Within PBEsol on r2SCAN geometries, dissolved Zn in RhAl in Pm-3m (rich limits set by the pure elements or spontaneous vacancies, ignoring other compounds) (remark: the same calculation in r2SCAN missed its lab check; this route is in doubt) is found to have a Rh-rich equilibrium activation enthalpy of diffusion via V_Rh, with its most stable site as the zero of energy of 9.31 eV and an Al-rich equilibrium activation enthalpy of diffusion via V_Rh, with its most stable site as the zero of energy of 3.50 eV.